Computed values

Crystal  System  Method  Remark  Result
elementary step AlClI* → AlI* + Cl* on the Al/Cu-terminated η2-CuAl(001) surface, with cell axes ordered b < c < a  -  RPBE//rev-vdW-DF2  this method puts whole depositions too far uphill  ΔE<sub>rxn</sub> (species adsorbed separately) -0.13 eV
H-covered InN(0001)  reaction Al(CH3)3(g) + H* → Al(CH3)2* + CH4(g) (exchange with a surface group; the molecule's C atom bonds to the surface group's H atom, and the rest of the molecule stays on the surface) at a surface In atom, H on three top atoms in four, 1.30 nm² cell  rev-vdW-DF2//r2SCAN+rVV10  not checked against measurements; a carrier lies partly on the slab's underside; the product isn't quite the equation's  energy of the adsorbed products relative to the separated reactants, before desorption -1.67 eV
Ge(100)-(2×1), with one Br on each dimer atom  etch step F(g) → F (on its neighbour Ge), with none of the surface's bonds parted (the first reaction of F• near the Ge-Ge back bond of (*Ge)2GeBr2; once the site has reacted with 1 Br2), 1.28 nm² cell  RPBE//r2SCAN+rVV10  not checked against measurements; includes the strain of a crowded layer; its electronic state is in doubt; one ligand starts as a bridge to another atom  reaction energy relative to the separated reactants -2.62 eV
Mo(110) + 0.5 ML O (3-fold hollows, 2×1)  etch step *Mo + *OH + HF(g) → *Mo-F + H2O(g) (HF turning OH into H2O; once the site has reacted with 1 HF), periodic surface cell, 1.12 nm² in area  rev-vdW-DF2//r2SCAN+rVV10  not checked against measurements  minimum ΔE<sub>rxn</sub> over the sites sampled (separated reactants → separated products) 0.14 eV
amorphous Si2N2O with 1.7 NH2, 3.4 OH and 3.4 NH per nm²  etch step (*N)(*O)2SiF + HF(g) + NH3(g) → (*N)(*O)SiF2 + *OH + NH3(g) (HF breaking the Si-O back bond, with NH3 as the proton's relay), at the Si that starts bonded to F at 1.59, O at 1.62, O at 1.62 and N at 1.70 Å, whose 1.62 Å bond breaks, 1.18 nm² cell  r2SCAN+rVV10  not checked against measurements; its edge-sharing tetrahedra may be unusually reactive; one patch of a glass that a learned potential made; one site of one small amorphous model; the surface is metastable, as it has a lower form  ΔE (separated reactants → separated products) -0.48 eV; reaction energy before product desorption (relative to isolated reactants) -1.36 eV; desorption energy E<sub>des</sub> of the volatile product 0.89 eV
the reaction Ti(N(CH3)2)2Cl2* → Ti(N(CH3)2)Cl2* + N(CH3)2* on Si/Ti-terminated Ti5Si3(0001)  -  rev-vdW-DF2  this method puts whole depositions too far uphill; the program warned about an electronic state  ΔE<sub>rxn</sub> (species adsorbed separately) -1.01 eV
GeSe<sub>2</sub> (amorphous)  reaction Ge-Se + HCl → Ge-Cl + H-Se of one molecule with one Ge-Se bond, scission of one 2.4 Å bond chosen for its low-energy product, with 4 Se around the attacked germanium and 2 Ge subtending 79° at the leaving selenium  PBE0-D3(BJ) on r2SCAN+rVV10 geometries  the same calculation in r2SCAN+rVV10 missed its lab check on reaction energies; a learned potential made the glass  reaction energy relative to the gas-phase molecule and the pristine glass (negative = exothermic) -0.29 eV
the reaction CCHCHCHCCC* → CCHCHCHC* + C2* on Al/Ru-terminated RuAl(110)  -  rev-vdW-DF2  not checked against measurements  ΔE<sub>rxn</sub> (species adsorbed separately) -0.27 eV
the reaction SiBr4* → SiBr3* + Br* on Si-terminated Mo3Si(110) precovered with 11.8 Si per nm²  1.35 nm² cell  optB88-vdW//rev-vdW-DF2  not checked against measurements; the surface itself rearranges  ΔE<sub>rxn</sub> (species adsorbed separately) -0.95 eV
OH- and H-covered (10-10) face of AlN (one OH on each topmost aluminum, one H on each topmost nitrogen)  etch step *NH + HI(g) → I (held as an anion, near the surface but with no covalent bond to it) + *NH-H (HI splitting its H-I bond), simulation box with 0.93 nm² in-plane area  r2SCAN+rVV10  not checked against measurements; other bonds change too; the surface is metastable, as it has a lower form  product energy relative to the separated reactants -0.93 eV
CH<sub>2</sub>F<sub>2</sub>(a) → CHF<sub>2</sub>(a) + H(a) on the Rh(100) facet  -  r2SCAN+rVV10//rev-vdW-DF2  not checked against measurements  ΔE<sub>rxn</sub> (species adsorbed separately) -0.48 eV
the reaction Rh(C2H4)2* → Rh(C2H4)* + C2H4* on Al/Rh-terminated RhAl(110) precovered with 4.0 Al(CH3) per nm²  1.01 nm² cell  optB88-vdW//rev-vdW-DF2  this method puts whole depositions too far uphill; an adsorbed state may be short-lived; the layer rearranges into a lower form than its reference  ΔE<sub>rxn</sub> (species adsorbed separately) -0.99 eV
Si<sub>0.5</sub>Ge<sub>0.5</sub>(100)-(2×1), with one H on each dimer atom  etch step H(g) → H (on its neighbour Si), with the surface's Ge-Si parted (the first reaction of H• near the Ge-Si back bond of (*Si)2GeH2; once the site has reacted with 1 H2), near the site: one Si atom starts bonded to Si at 2.36, Ge at 2.38, Ge at 2.39, Ge at 2.40 Å, 1.22 nm² cell  HSE06-D3(BJ)//r2SCAN+rVV10  not checked against measurements; one random arrangement of the alloy  reaction energy relative to the separated reactants -0.92 eV
amorphous SiO<sub>2</sub> with a surface concentration of 1.4 free –OH sites/nm²  etch step (*O)3SiF + HF(g) + H2O(g) → (*O)2SiF2 + *OH + H2O(g) (HF breaking the Si-O back bond, with H2O as the proton's relay), Si center, neighbors before reaction F (1.58 Å), O (1.63 Å), O (1.63 Å) and O (1.65 Å), scission of the 1.65 Å bond, 1.45 nm² cell  HSE06-D3(BJ)//r2SCAN+rVV10 with a ωB97M-V cluster correction  not checked against measurements; one patch of a glass that a learned potential made; one site of one small amorphous model; other bonds change too; the surface is metastable, as it has a lower form  ΔE (separated reactants → separated products) -2.03 eV; reaction energy before product desorption (relative to isolated reactants) -2.51 eV; desorption energy E<sub>des</sub> of the volatile product 0.49 eV
clean MgO(100) surface  ligand transfer O* + SiF4 → O-SiF3* + F*, which hands F to a top Mg atom (originally bonded to 5 O), periodic surface cell, 1.41 nm² in area  ωB97M-V//r2SCAN+rVV10  not checked against measurements; a halogen has also taken the site of a surface O  reaction energy relative to the separated reactants, at the most favorable site found -1.48 eV
GaAs (001) (beta2(2x4) reconstruction, otherwise clean)  reaction C2H5* + H* → C2H6(g) (recombinative desorption) at a threefold atom at the trench's edge and the dimer atom that it bears (Ga-C2H5 and As-H), slab model with a 2.55 nm² lateral cell  ωB97M-V//r2SCAN+rVV10  not checked against measurements; the surface rearranged as it relaxed  overall reaction energy, products separated 0.20 eV; reaction energy to the adsorbed products, before desorption -0.17 eV; desorption energy of the gas-phase product 0.37 eV
reaction AlH(N(CH3)3)* → Al(N(CH3)3)* + H* on Al/Cu-terminated θ-CuAl2(101)  -  optB88-vdW//rev-vdW-DF2  this method puts whole depositions too far uphill  ΔE<sub>rxn</sub> (species adsorbed separately) -0.14 eV
OCFO(a) → CO<sub>2</sub>(a) + F(a) on the Cu(111) facet  -  r2SCAN+rVV10//rev-vdW-DF2  not checked against measurements  ΔE<sub>rxn</sub> (species adsorbed separately) -0.10 eV
loss of a C atom from CHCCHCC* to the Ir(100) surface, leaving CHCCHC* + C*  -  rev-vdW-DF2  not checked against measurements  ΔE<sub>rxn</sub> (species adsorbed separately) -0.63 eV
reaction TiCpCl3* + SiH3* → TiCpCl2* + SiH3Cl* on Si/Ti-terminated C54-TiSi2(131) (axes a < b < c)  -  optB88-vdW//rev-vdW-DF2  this method puts whole depositions too far uphill  ΔE<sub>rxn</sub> (species adsorbed separately) -0.41 eV
surface reaction AlH(N(CH<sub>3</sub>)<sub>2</sub>)(ads) → AlH(ads) + N(CH<sub>3</sub>)<sub>2</sub>(ads) on Ni<sub>2</sub>Al<sub>3</sub>(10-11) with Al termination  -  r2SCAN+rVV10//rev-vdW-DF2  this method puts whole depositions too far uphill  ΔE<sub>rxn</sub> (species adsorbed separately) -0.19 eV
CH<sub>3</sub>NC(CH<sub>3</sub>)(O)NCH<sub>2</sub>* → CH<sub>3</sub>NC(CH<sub>3</sub>)O* + CH<sub>2</sub>N* on Co(0001)  -  RPBE//rev-vdW-DF2  not checked against measurements  ΔE<sub>rxn</sub> (species adsorbed separately) -1.64 eV
reaction Si<sub>3</sub>H<sub>8</sub>* + I* → SiH<sub>3</sub>SiH<sub>2</sub>SiH<sub>2</sub>* + HI* on Si-terminated tetragonal MoSi<sub>2</sub>(112) precovered with 5.6 I per nm²  slab area 1.24 × 10⁻¹⁴ cm² per cell  RPBE//rev-vdW-DF2  not checked against measurements; the surface itself rearranges; the layer rearranges into a higher form than its reference, and a lower one may exist; the search may have missed a lower arrangement of the layer  ΔE<sub>rxn</sub> (species adsorbed separately) 0.77 eV
SiCl<sub>2</sub>OCH<sub>3</sub>* → CH<sub>3</sub>O* + SiCl<sub>2</sub>* on the Si-terminated ZrSi<sub>2</sub>(021) surface (c < a < b)  -  rev-vdW-DF2  not checked against measurements  ΔE<sub>rxn</sub> (species adsorbed separately) -0.18 eV